Simulation summary

| crystal | space group | functional | remark | energy relative to the composition-weighted average of InGaZnO$_4$ and InAlZnO$_4$ in their R3m forms [meV/atom] |
|---|---|---|---|---|
| monoclinic AlGa$_2$In$_3$O$_{12}$Zn$_3$ | Cm | DFT (PBE) | doubtful: it includes the strain energy of another functional's geometry | -3.764 |